Simulation summary

## Sr₂Ir₃CuGa₄ (P4̄m2, no. 115), neutral hydrogen interstitial defect, 30-atom supercell, referenced to the pure elements
PET-MAD-S 1.6 (machine-learned potential) results
defect formation energy: 0.1 eV

## ordered Hf₀.₅Zr₀.₅SeTe (P3m1, no. 156), neutral tellurium-on-selenium antisite defect (site 2 of 4), 48-atom supercell, referenced to the pure elements
rVV10 results
defect formation energy: 0.8 eV

## ScPt6Al (P4/mmm), neutral B interstitial, 32-atom cell, from the pure elements
SCAN+rVV10 results
remark: doubtful: it includes the strain energy of another functional's geometry
defect formation energy: -0.6 eV

## CsLiMgS2 (I-4m2), neutral Cs vacancy, 25-atom cell, from the pure elements
r²SCAN results
defect formation energy: 4.1 eV

## Ba2ThCu2Se5 (C2/m), neutral Cu-on-Se antisite (site 1 of 3), 30-atom cell, from the pure elements
PBEsol results
defect formation energy: 3.7 eV

## ordered Ta₀.₅Nb₀.₅P (C2, no. 5), neutral phosphorus vacancy (site 3 of 4), 36-atom supercell, referenced to the pure elements
BLYP results
remark: doubtful: it includes the strain energy of another functional's geometry
defect formation energy: 3.1 eV

## Nb₂RuPd₅ (Pbam, no. 55), neutral ruthenium vacancy, 32-atom supercell, referenced to the pure elements
r²SCAN+D3(BJ)-ATM results
defect formation energy: 2.5 eV

## In₂AlP₃ (Pm, no. 6), neutral phosphorus vacancy (site 6 of 6), 24-atom supercell, referenced to the pure elements
TM results
remark: doubtful: it includes the strain energy of another functional's geometry
defect formation energy: 3.2 eV

## TaMn₄Zn (F4̄3m, no. 216), neutral zinc-on-tantalum antisite defect, 24-atom supercell, referenced to the pure elements
r²SCAN results
remark: doubtful
defect formation energy: 1.8 eV

## Zn₂In₂S₅, neutral zinc vacancy (site 2 of 2) in a sheet, 36-atom supercell, referenced to the pure elements
PBEsol results
defect formation energy: 1.0 eV

## La₂RhSi₃ (P6/mmm, no. 191), neutral silicon-on-rhodium antisite defect, 24-atom supercell, referenced to the pure elements
r²SCAN results
defect formation energy: 1.6 eV

## BaPdSn (P2₁3, no. 198), neutral tin self-interstitial, 24-atom supercell, referenced to the pure elements
r²SCAN results
defect formation energy: 1.1 eV